Calculated properties

compound  space group  case  theory  remark  net magnetic moment [μB per atom]  expt.
PdCo  R-3m  -2.25% equibiaxial strain in (0001)  PBEsol  not the ground state  0.00  unstrained PdCo (phase not stated): saturation moment per atom = 1.16 μB